First-principles data

Calculations on Cr2CoNi5 (I4/mmm) with PET-OMat-S (machine-learned potential) yield a bulk modulus B_0 of 190 GPa. With BEEF-vdW, we obtain for Ti3Fe5RuSi2Ge (Cm) a bulk modulus B_0 of 222 GPa.